DFT results

With r2SCAN+U, we obtain for Li2Co3O6 in C2/m a net magnetic moment μ of 0.00 μB/atom.

Calculations on ullmannite nickel antimony sulfide with r2SCAN yield a net magnetic moment μ of 0.00 μB/atom.

Calculations on Bi4S3Br6 in P31m with r2SCAN+D4 yield a net magnetic moment μ of 0.00 μB/atom.

Calculations on Be3Si2B2O10 in Pbcn with r2SCAN yield a net magnetic moment μ of 0.00 μB/atom.

With r2SCAN+rVV10, we obtain for Cs3BiO4 in Pnma a net magnetic moment μ of 0.00 μB/atom.

Calculations on SrPd2H5 in I4/mmm with r2SCAN yield a net magnetic moment μ of 0.00 μB/atom.

With r2SCAN, we obtain for BaPbO2 in Pm a net magnetic moment μ of 0.00 μB/atom.

With r2SCAN+rVV10, we obtain for platinum dibismuthide (PtBi2) in P-3m1 a net magnetic moment μ of 0.00 μB/atom.

With PBEsol, we obtain for LaPt2Be2C in I4/mmm a net magnetic moment μ of 0.00 μB/atom.

With r2SCAN+rVV10, we obtain for LaBi2O3 in P-3m1 a net magnetic moment μ of 0.00 μB/atom.

Calculations on full-Heusler Ru2TiSi with r2SCAN yield a net magnetic moment μ of 0.00 μB/atom.

With r2SCAN+rVV10, we obtain for NH4SnCl3 in Pnma a net magnetic moment μ of 0.00 μB/atom.

Calculations on Y2CI in P63/mmc with r2SCAN yield a net magnetic moment μ of 0.00 μB/atom.

Calculations on Ba2Au in R-3m with r2SCAN yield a net magnetic moment μ of 0.00 μB/atom.

With r2SCAN, we obtain for NaCuGe4Te5 in I-4 a net magnetic moment μ of 0.00 μB/atom.

Calculations on sodium sulfide (Na2S) in R3m with r2SCAN yield a net magnetic moment μ of 0.00 μB/atom.

With r2SCAN+rVV10, we obtain for indium oxychloride (InOCl) in Pmmn a net magnetic moment μ of 0.00 μB/atom.

With r2SCAN+rVV10, we obtain for InAlTe3 in R3m a net magnetic moment μ of 0.00 μB/atom.

With r2SCAN, we obtain for Ti3ReB6 in Amm2 a net magnetic moment μ of 0.00 μB/atom.

With PBEsol, we obtain for LiSr2Rh in Fm-3m a net magnetic moment μ of 0.00 μB/atom.

With r2SCAN, we obtain for Lu2Zn3P4 in P63/mmc a net magnetic moment μ of 0.00 μB/atom.

With r2SCAN, we obtain for SrPd2Ge2 in I4/mmm a net magnetic moment μ of 0.00 μB/atom.

Calculations on Ca6La6O3(BO3)8 in P-62m with r2SCAN yield a net magnetic moment μ of 0.00 μB/atom.

With vdW-DF-cx, we obtain for RbBi in P4/mmm a net magnetic moment μ of 0.00 μB/atom.